Simulation summary

Formula, Space group, System, Functional, Result
trigonal BiRh2Ba3O9, P-3m1, "neutral rhodium vacancy, 30-atom cell", r²SCAN, mean outward shift of the defect site's first shell of neighbours 0.224 Å; largest shift of a host atom 0.303 Å
tetragonal GaPd14Cr, P4/mmm, "neutral boron interstitial defect, 32-atom cell", HSE06, density of states within about 0.4 eV of the Fermi level 0.582 states/eV per atom; spin polarisation near the Fermi level 37.76 %; largest spin moment on one atom 3.614 μB